Simulation summary

compound, case, functional, Ge-O distance at the transition state (a bond that the reaction forms) [Å], Ge-H distance at the transition state (a bond that the reaction forms) [Å], scissile O–H bond length in the transition structure [Å], TS bond distance of the Ge–Ge bond cleaved in the reaction [Å], lower limit for the imaginary reaction-coordinate frequency of the activated complex [cm⁻¹]
H/Ge(111) at a coverage of one H on every top-layer Ge atom, "etch step (*Ge)GeHF2 + H2O(g) → *GeH + GeHF2(OH)(g) (H2O breaking the last Ge-Ge back bond), 1.25 nm² cell", r2SCAN+rVV10, 1.89, 1.95, 1.16, 3.08, 841